Fe1 Hf3 Ru2 (space group P4/mmm) | r2SCAN+rVV10 | net magnetization 0.05 μ_B/atom
Pd8 S1 Te1 (space group P-4) | PBEsol | volume 15.5 Å³/atom
La2 Sr1 Zn3 (space group P4/mmm), keeping the CaLa2Zn3 lattice | r2SCAN | ρ × λ parallel to the c axis 24.95 10⁻¹⁶ Ω m²
Ag1 Ni2 V1 (space group P4/mmm) | PBEsol | ΔE_f 0.00 eV/atom
K2 Li1 Na1 S4 Zn2 (space group C222) | r2SCAN | volume 21.8 Å³/atom
Al3 As1 Ga1 N3 (space group Cm) | SevenNet-0 (machine-learned potential) (remark: without LO-TO splitting) | highest phonon wavenumber at q = 0 (without LO–TO splitting) 580 cm^-1
Ag1 Co1 In1 Pd1 (space group Pmmm) | PBEsol (remark: doubtful: it relaxed to a cell whose proportions differ from the given one's by over 8%) | mean density of states in a window of roughly ±0.2 eV centred on E_F 0.942 states/eV per atom | mean Fermi velocity ⟨v_F⟩ 1.976 10⁵ m/s | degree of spin polarisation around E_F -74.47 % | largest on-site spin moment 1.207 μ_B
CaZnPH (space group R-3m) | DD-r2SCANH | calculated lowest direct bandgap 3.090 eV
Cd1 Hg1 Mg2 Te4 (space group P3m1) | SevenNet-0+D3(BJ) (machine-learned potential) | volume 34.1 Å³/atom
In5 Ni1 Ti1 (space group P4/mmm) | HSE12 | volume 20.1 Å³/atom
In1 Lu1 O8 V2 (space group I-4m2) | HSE06 | calculated bandgap 4.28 eV
Br6 Cs2 Li1 Sb1 (space group Fm-3m) | SCAN | volume 33.9 Å³/atom